DFT results

β-quartz O2Si
functional: PBE
theoretical band-gap energy: 5.54 eV
lab value: O2Si (amorphous, fused silica): band gap = 8.9 eV

Au3CFe2 (P4332, #212)
functional: PBE
formation energy per atom: 0.82 eV atom⁻¹

Fe2MnNi2 (P4/mmm, #123)
functional: PBE
remark: doubtful
theoretical band-gap energy: 0.00 eV

HfMgO3 (P4mm, #99)
functional: PBEsol
volume per atom: 13.6 Å³ per atom